DFT results

PBEsol run on K2HTiF7 (P21/m), S substituting for F (site 2 of 5), 1 in 28 finished: net spin moment of the cell = 1 μB
r²SCAN+D3(BJ) run on Al2InNP2 (Imm2), neutral In vacancy, 30-atom simulation cell finished: net spin moment of the cell = 1 μB, largest spin moment on one atom = 0.314 μB
PBEsol run on akimotoite (MgSiO3), substitutional Fe on the Si site, on 1 of 14 sublattice sites finished: net spin moment of the cell = 2 μB, largest spin moment on one atom = 1.632 μB
r2SCAN run on TaFeMn2O6 (R3), neutral Mn on the Fe site, 40-atom simulation cell finished: net spin moment of the cell = 21 μB, largest spin moment on one atom = 4.265 μB
HSE06 run on Cu2Ag2O3 (Fddd), substitutional N on the O site (next to 4 Cu), on 1 of 12 sublattice sites (remark: doubtful) finished: net spin moment of the cell = 1 μB, largest spin moment on one atom = 0.674 μB
AM05 run on post-perovskite MgGeO3 (Cmcm), Nb substituting for Ge, 1 in 6 finished: net spin moment of the cell = 0.960 μB, largest spin moment on one atom = 0.680 μB
PBEsol run on In4Sr2O7N (Pma2), middle one of the dopant pairs finished: net spin moment of the cell = 2 μB, largest spin moment on one atom = 0.691 μB
OFR2 run on Al2InSc4N7 (Cm), neutral Sc vacancy (site 4 of 4), 42-atom simulation cell (remark: doubtful) finished: net spin moment of the cell = 1.038 μB
LDA run on PdRb2Cl3I (Amm2), neutral Rb vacancy, 28-atom simulation cell finished: net spin moment of the cell = 1 μB, largest spin moment on one atom = 0.294 μB
r2SCAN run on Sr2GeSe4 (Ama2), substitutional P on the Se site (3-fold site), on 1 of 16 sublattice sites finished: net spin moment of the cell = 1 μB, largest spin moment on one atom = 0.420 μB
r2SCAN run on Mo2FeCsO8 (P-3), neutral O vacancy (4-fold site), 36-atom simulation cell (remark: not the ground state; doubtful) finished: net spin moment of the cell = 13 μB
PBEsol run on AlGa4In3N8 (P3m1), neutral Ga vacancy (site 4 of 4), 48-atom simulation cell (remark: doubtful: the moment doesn't fit the electron count, so bands are partly filled on this k-mesh) finished: net spin moment of the cell = 2.75 μB, largest spin moment on one atom = 0.474 μB